Computed values

## bare α-Al2O3(0001), W atom (in F4W; bonded to 4 F, and to 3 O of the surface) of the adsorbed product of the step WF5* → WF4* + F* (earlier: WF6 dissociates at its bond to F), coverage 0.73 per nm²
r²SCAN ΔSCF on r²SCAN+rVV10 geometries results
remark: not checked against measurements; the product may have lower forms; less sure, as electrons probably drifted into a level that the hole pulls down; less sure for a transition metal in a compound
W 4f7/2 binding energy shift relative to W bonded to 6 F in gas-phase WF6: -3.84 eV
final-state component ΔE_final of the W 4f7/2 shift from W bonded to 6 F in WF6 gas: -2.28 eV